Computed values

Calculations on C2HO2 (P21/m) with mTASK yield a theoretical width of the largest electronic gap close to E_F of 3.800 eV and a theoretical energy gap between occupied and unoccupied states of 3.800 eV.

With hybrid DFT (HSE06), we obtain for a neutral zinc vacancy (VZn) (site 2 of 3) in rhombohedral Sc2Zn3O6 (R3m) (44-atom host supercell) a theoretical width of the largest electronic gap close to E_F of 2.328 eV, a theoretical energy gap between occupied and unoccupied states of 1.145 eV, a total magnetic moment per cell of 2 μ_B and a largest atomic spin magnetic moment of 0.602 μ_B.

With HISS+SOC, we obtain for a neutral tellurium vacancy (VTe) (site 1 of 3) in a sheet of Hf2PtSe3Te3 (27-atom host supercell) a theoretical width of the largest electronic gap close to E_F of 1.101 eV and a theoretical energy gap between occupied and unoccupied states of 1.101 eV.

Calculations on orthorhombic Ba2Se3 (Cmc21) with PBEsol+D3(BJ) yield a theoretical width of the largest electronic gap close to E_F of 1.489 eV and a theoretical energy gap between occupied and unoccupied states of 1.489 eV.

Calculations on a neutral manganese vacancy (VMn) in orthorhombic Mg3MnN3 (Cmcm) (28-atom host supercell) with r2SCAN+rVV10 yield a theoretical width of the largest electronic gap close to E_F of 0.377 eV and a theoretical energy gap between occupied and unoccupied states of 0.209 eV.

Calculations on zinc-site gold (AuZn) (site 3 of 5) in monoclinic Be5Zn5S8Te2 (Cm) (site fraction 1/10) with DFT (r2SCAN) yield a theoretical width of the largest electronic gap close to E_F of 1.458 eV and a theoretical energy gap between occupied and unoccupied states of 0.000 eV.

With Hartree-Fock, we obtain for trigonal ScAl5N6 (P3m1) a theoretical width of the largest electronic gap close to E_F of 11.87 eV and a theoretical energy gap between occupied and unoccupied states of 11.87 eV.

As measured, undoped CdSiP2 (I-42d) has a band gap of 2.2 eV. With RS-DDH, we obtain for cadmium-site tungsten (WCd) in chalcopyrite cadmium silicon diphosphide (site fraction 1/8) (remark: doubtful) a theoretical width of the largest electronic gap close to E_F of 0.812 eV.

With DFT (PBEsol), we obtain for P substituting for Te in Cs2PbTe2 (C2/c) (1 in 12) a theoretical width of the largest electronic gap close to E_F of 1.283 eV and a theoretical energy gap between occupied and unoccupied states of 0.148 eV.

Calculations on VIn15Se16 (P3m1) with r2SCAN0 yield a theoretical width of the largest electronic gap close to E_F of 2.010 eV, a theoretical energy gap between occupied and unoccupied states of 2.010 eV and a largest atomic spin magnetic moment of 2.086 μ_B.

In the lab, undoped BaSnO3 (Pm-3m) shows a band gap of 3.0 eV. Calculations on barium-site tantalum (TaBa) in perovskite barium metastannate (site fraction 1/7) with hybrid DFT (HSE06) yield a theoretical width of the largest electronic gap close to E_F of 1.768 eV and a theoretical energy gap between occupied and unoccupied states of 0.000 eV.

With DFT (r2SCAN), we obtain for CaAgAsO4 (I-4) a theoretical width of the largest electronic gap close to E_F of 2.091 eV and a theoretical energy gap between occupied and unoccupied states of 2.091 eV.